Calculated properties

According to rev-vdW-DF2//r²SCAN+rVV10, the reaction O-SiMe3* + ZnEt2 → O-ZnEt* + SiMe3Et (inhibitor's displacement; following O-H* + SiMe3(NMe2) → O-SiMe3* + HNMe2; the grafted Si is bonded to one O of the surface) on OH-terminated α-cristobalite SiO2(101), 4.9 single SiOH/nm² (1.63 nm² cell) (remark: not checked against measurements) has an activation barrier (from the adsorbed state) of 2.02 eV, a transition-state energy (relative to the separated reactants) of 1.44 eV, a reverse barrier (from the adsorbed products) of 1.75 eV and an overall barrier (largest rise from any state to a later one, desorption included) of 2.02 eV.